Calculated properties

r2SCAN on r2SCAN+rVV10 geometries predicts that a C atom (bonded to 2 N) of gaseous 1,3-dimethylimidazol-2-ylidene (IMe) (isolated molecule) has an atoms-in-molecules (AIM) charge on C in the ground state of 0.81 e and a final-state partial charge on C from Bader analysis, including the charge of the core hole of 0.05 e. ωB97X-D3(BJ) gives gaseous ZnMe(CF3)⁺ (doublet, cation of: methyl(trifluoromethyl)zinc) a shortest Zn–C bond length (central atom to ligand) of 1.976 Å, a longest Zn(center)–C(ligand) distance of 2.291 Å and a carbon–zinc–carbon angle of 179 degrees.